DFT results

## Pd3Ag4(100) in Immm, 4.2-Å-thick slab
HSE results
computed Eg: 0.00 eV

## Zr3NiSi3 in C2/m, Ge substituting for Si (next to 1 Ni, 1 Si and 7 Zr), 8.33% Ge
LDA results
DOS near EF (about ±0.4 eV): 0.484 states/eV per atom

## SrMg2Ag4(100) in I4/mmm, 14.3-Å-thick slab
r²SCAN+SOC results
remark: doubtful: it includes the strain energy of another functional's geometry
surface formation energy: 0.97 J/m2

## Pt2Ni in I4/mmm
GGA-PBEsol results
magnetic moment per atom: 0.46 μB per atom